DFT results

Compound & Functional & Calculated band gap E$_g$ [eV] \\
\hline
chalcopyrite-type CuPN$_2$ & HSE06 & 3.33 \\